| compound | case | method | remark | smallest bonded O–Al distance [Å] | longest O–Al bond [Å] | acceptor···H separation in the H bond accepted from O–H [Å] |
|---|---|---|---|---|---|---|
| non-crystalline Al2O3 carrying 7.2 OH per nm² of surface | surface O atom (bonded to 3 Al; accepting an H bond from O; 2.9 Å below the adsorbate-free surface's top heavy atom) beside intact adsorbed AlMe3, coverage 0.90 per nm² | r²SCAN+rVV10 | one small patch, and a learned potential made the glass; the surface is metastable, as it has a lower form; at best metastable, as a reacted form is lower; a bond of the surface opens | 1.79 | 1.94 | 1.63 |